Formula	Case	Theory	Remark	Ground-state q_Bader(W) [e]	Bader charge on W in the core-hole state, including the charge of the hole [e]
bare W(110)	surface W atom (bonded to 10 W, and to C of the adsorbate; level with the adsorbate-free surface's top heavy atom) beside intact adsorbed acetic acid, coverage 0.88 per nm²	r2SCAN on r2SCAN+rVV10 geometries	at best metastable, as a reacted form is lower	0.23	-0.35